1. alpha-Al₂O₃ in R3̄c, Ge-Mg pair (GeAl–MgAl), charge +1, spin 1/2, about C1 symmetry, nucleus: O with 4 Al at 1.87 to 2.03 Å, 2.56 Å from the atom with the most spin: DD-PBE0 on HSE06 geometries (remark: HSE06, which gave the structure, may spread the hole too far) a_iso(¹⁷O) -14.1 MHz, anisotropic part b of the ¹⁷O hyperfine interaction (A∥ = a_iso + 2b) -17.1 MHz, spin-up minus spin-down electron count in the atom's Voronoi cell 0.095 electrons
2. monoclinic HfO₂, C-Mg pair (CO–MgHf), charge +1, spin 1/2, on the O site with 3 Hf at a mean 2.08 Å, about C1 symmetry, nucleus: O with 3 Hf at 2.08 to 2.23 Å and 1 Mg at 2.10 Å, 3.12 Å from the atom with the most spin: PBEsol on HSE06 geometries a_iso(¹⁷O) -13.9 MHz, anisotropic part b of the ¹⁷O hyperfine interaction (A∥ = a_iso + 2b) -3.42 MHz, eQV_zz/h at the ¹⁷O nucleus 1.35 MHz, spin-up minus spin-down electron count in the atom's Voronoi cell 0.027 electrons
3. α-quartz SiO₂, Ga-Mg pair (GaSi–MgSi), charge 0, spin 1/2, about C1 symmetry, nucleus: O with 1 O at 1.33 Å and 1 Si at 1.72 Å, 1.33 Å from the atom with the most spin: HSE06 a_iso(¹⁷O) -30.8 MHz, anisotropic part b of the ¹⁷O hyperfine interaction (A∥ = a_iso + 2b) -59.4 MHz, eQV_zz/h at the ¹⁷O nucleus -13.7 MHz, asymmetry parameter η 0.31, spin-up minus spin-down electron count in the atom's Voronoi cell 0.317 electrons, local s-channel spin population (PAW-sphere projection) 0.005 electrons
4. monoclinic ZrO₂, Al-Ta pair (AlZr–TaZr), charge -1, spin 1/2, about C1 symmetry, nucleus: O with 1 Ta at 2.02 Å and 2 Zr at 2.08 to 2.11 Å, 2.02 Å from the atom with the most spin: r2SCAN on HSE06 geometries (remark: in a test radical the isotropic part was over 25% off the all-electron value) a_iso(¹⁷O) 0.71 MHz, anisotropic part b of the ¹⁷O hyperfine interaction (A∥ = a_iso + 2b) -3.90 MHz
5. HfZrO₄ in Pc, Al-W pair (AlHf–WHf), polar orthorhombic phase, Hf and Zr in alternate (001) planes, charge -1, spin 1, about C1 symmetry, nucleus: O with 1 W at 2.09 Å, 2 Zr at 2.14 to 2.29 Å and 1 Hf at 2.25 Å, 2.09 Å from the atom with the most spin: PBEsol on HSE06 geometries a_iso(¹⁷O) 1.82 MHz, anisotropic part b of the ¹⁷O hyperfine interaction (A∥ = a_iso + 2b) 1.87 MHz, spin-up minus spin-down electron count in the atom's Voronoi cell 0.070 electrons
6. wurtzite ZnO in P6₃mc, Ir-for-Zn substitution (IrZn), charge +2, spin 1/2, about Cs symmetry, nucleus: O with 4 Zn at 1.93 to 1.98 Å, 4.87 Å from the atom with the most spin, mean of 2 alike: r2SCAN on HSE06 geometries (remark: sensitive to the k-mesh; in a test radical the isotropic part was over 25% off the all-electron value) a_iso(¹⁷O) -1.23 MHz, anisotropic part b of the ¹⁷O hyperfine interaction (A∥ = a_iso + 2b) -0.60 MHz
7. HfSiO₄ in I4₁/amd, P-Ti pair (PSi–TiHf), charge -3, spin 1, about C1 symmetry, nucleus: O with 1 Si at 1.60 Å, 1 Ti at 2.10 Å and 1 Hf at 2.13 Å, 2.1 Å from the atom with the most spin: DD-PBE0 on HSE06 geometries a_iso(¹⁷O) 5.12 MHz, anisotropic part b of the ¹⁷O hyperfine interaction (A∥ = a_iso + 2b) -0.19 MHz, eQV_zz/h at the ¹⁷O nucleus -2.76 MHz, spin-up minus spin-down electron count in the atom's Voronoi cell 0.043 electrons
8. tetragonal SrTiO₃ in I4/mcm, Ir-for-Ti substitution (IrTi), charge +2, spin 3/2, about C1 symmetry, nucleus: O with 1 Ir at 1.92 Å, 1 Ti at 2.06 Å and 2 Sr at 2.69 to 2.72 Å, 1.92 Å from the atom with the most spin: HSE06 (remark: some of the distortion may be the host's own) a_iso(¹⁷O) -4.13 MHz, anisotropic part b of the ¹⁷O hyperfine interaction (A∥ = a_iso + 2b) 5.22 MHz, eQV_zz/h at the ¹⁷O nucleus -5.33 MHz, asymmetry parameter η 0.02, spin-up minus spin-down electron count in the atom's Voronoi cell 0.181 electrons, local s-channel spin population (PAW-sphere projection) 0.003 electrons
9. 4H-SiC, Ga-O pair (GaSi–OC), 4H polytype, charge 0, spin 1/2, on the hexagonal site of Si and the quasi-cubic site of C, about C1 symmetry, nucleus: O with 2 Si at 1.76 Å and 1 Ga at 2.15 Å, part of the defect, 2.45 Å from the atom with the most spin: HSE06 a_iso(¹⁷O) -243 MHz, anisotropic part b of the ¹⁷O hyperfine interaction (A∥ = a_iso + 2b) -7.45 MHz, spin-up minus spin-down electron count in the atom's Voronoi cell 0.099 electrons, local s-channel spin population (PAW-sphere projection) 0.025 electrons, spin-up minus spin-down p occupation in the atom's PAW sphere 0.034 electrons
10. cubic Y2O3 in Ia-3, Zn on Y's site, charge 0, spin 1/2, on the Y site with 6 O at a mean 2.28 Å, about C1 symmetry, nucleus: O with 1 Zn at 2.21 Å and 3 Y at 2.26 to 2.35 Å, 3.08 Å from the atom with the most spin, mean of 2 alike: DD-PBE0 on HSE06 geometries (remark: a lower, rearranged state exists) a_iso(¹⁷O) -3.44 MHz, anisotropic part b of the ¹⁷O hyperfine interaction (A∥ = a_iso + 2b) -4.96 MHz, eQV_zz/h at the ¹⁷O nucleus -2.92 MHz, spin-up minus spin-down electron count in the atom's Voronoi cell 0.027 electrons
11. cassiterite (SnO₂), Al-Nb pair (AlSn–NbSn), charge +1, spin 1/2, about Cs symmetry, nucleus: O with 1 Al at 2.03 Å and 2 Sn at 2.22 to 2.25 Å, with the most spin: r2SCAN on HSE06 geometries (remark: in a test radical the isotropic part was over 25% off the all-electron value) a_iso(¹⁷O) -84.0 MHz, anisotropic part b of the ¹⁷O hyperfine interaction (A∥ = a_iso + 2b) -103 MHz
12. rutile TiO₂ in P4₂/mnm, Tc-for-Ti substitution (TcTi), charge +2, spin 1/2, about C2 symmetry, nucleus: O with 3 Ti at 1.90 to 2.04 Å, 3.57 Å from the atom with the most spin, mean of 2 alike: HSE06 a_iso(¹⁷O) -0.06 MHz, anisotropic part b of the ¹⁷O hyperfine interaction (A∥ = a_iso + 2b) -0.58 MHz, spin-up minus spin-down electron count in the atom's Voronoi cell 0.002 electrons, spin-up minus spin-down p occupation in the atom's PAW sphere 0.002 electrons